First-principles data

monoclinic ordered Si0.5Ge0.5 (space group Cm) by DFT (PBEsol) → shortest Ge–neighbor distance in the first coordination shell 2.396 Å, distance from Ge to its farthest first-shell neighbor 2.454 Å
monoclinic Pd3NiGe4 (space group Pm) by DFT (PBEsol) → shortest Ge–neighbor distance in the first coordination shell 2.404 Å, distance from Ge to its farthest first-shell neighbor 2.845 Å